formula, space group, functional, mean atomic volume [A^3/atom]
SrRhIr, Imma, r2SCAN, 19.0